{"compound": "the reaction MoF5* → MoF4* + F* on Mo(110) precovered with 14.3 Al per nm²", "system": "1.12 nm² cell", "method": "rev-vdW-DF2", "remark": "this method missed its lab check on clean surfaces' barriers", "energy of the transition state relative to the gas-phase reactant [eV]": -3.60, "energy of the transition state less that on the clean surface, both relative to the gas [eV]": 0.30}
{"compound": "BN", "space_group": "F-43m", "system": "Cu on B's site, charge 0, spin 1, about C2v symmetry", "method": "PBEsol on HSE06 geometries", "net spin on all the B atoms [electrons]": 0.07, "net spin on all the Cu atoms [electrons]": 0.68, "net spin on all the N atoms [electrons]": 1.25}
{"compound": "rutile TiO2", "space_group": "P42/mnm, No. 136", "system": "mercury-for-titanium substitution (HgTi), charge -1, spin 1/2, about Ci symmetry, nucleus: Ti with 6 O at 1.83 to 2.00 Å, 3.0 Å from the atom with the most spin, mean of 2 alike", "method": "HSE06", "remark": "this charge is never the stable one", "net d spin on the atom (in its PAW sphere) [electrons]": -0.011}
{"compound": "the gas-phase reaction Mo(N(CH3)2)4 + Si(NH2)4 → Mo(NHSi(NH2)3)(N(CH3)2)3 + HN(CH3)2", "system": "second reactant: a molecular model of an amino group; surface modeled: silicon nitride", "method": "PBE0-D3(BJ)//ωB97X-D3(BJ)", "remark": "not checked against measurements; another of the model's groups binds in the highest saddle, which may lie too low", "activation enthalpy at 298 K (from separated reactants, singlet path) [kJ/mol]": 34.2}
{"compound": "ordered Hf0.5Zr0.5O2", "space_group": "Pc, No. 7", "system": "carbon-for-oxygen substitution neighboring a magnesium-for-hafnium substitution (CO–MgHf), polar orthorhombic phase, Hf and Zr in alternate (001) planes, charge +1, spin 1/2, on the O site with 2 Hf and 1 Zr at a mean 2.11 Å, about C1 symmetry, nucleus: Zr with 7 O at 2.10 to 2.30 Å, 2.98 Å from the atom with the most spin", "method": "r2SCAN on HSE06 geometries", "remark": "this charge is never the stable one; the isotropic part lacks core polarization; in a test radical the isotropic part was over 25% off the all-electron value", "axial ⁹¹Zr hyperfine coupling b (A∥ = a + 2b) [MHz]": -1.88}
{"compound": "gas-phase reaction ReMe(CO)5 → ReMe(CO)4 + CO", "method": "a collision-limit estimate on CCSD(T)//PBE0-D3(BJ)", "remark": "not checked against measurements", "log10 of an upper bound on the high-pressure rate constant in s⁻¹ (200 °C)": 1.4, "log10 of an upper bound on the high-pressure rate constant in s⁻¹ (300 °C)": 4.4, "log10 of an upper bound on the high-pressure rate constant in s⁻¹ (400 °C)": 6.4}
{"compound": "bare TiN(100)", "system": "surface Ti atom (bonded to 5 N, and to N of the adsorbate; 0.1 Å below the adsorbate-free surface's top heavy atom) beside intact adsorbed MeNH2, coverage 0.86 per nm²", "method": "r2SCAN+rVV10", "shortest bond length Ti-N [Å]": 2.08, "longest bond length Ti-N [Å]": 2.13, "bond length Ti-N (to the adsorbate) [Å]": 2.28}
{"compound": "rutile GeO2", "system": "vanadium-for-germanium substitution, charge -1, spin 1, about D2h symmetry, nucleus: Ge with 6 O at 1.85 to 1.93 Å, 3.42 Å from the atom with the most spin, mean of 4 alike", "method": "HSE06", "remark": "the isotropic part lacks core polarization", "isotropic ⁷³Ge hyperfine coupling a [MHz]": -3.14, "axial ⁷³Ge hyperfine coupling b (A∥ = a + 2b) [MHz]": -0.12}